Computed values

ZrFeBC (P4mm) | GGA-PBEsol | magnetization M 0.2 μB per atom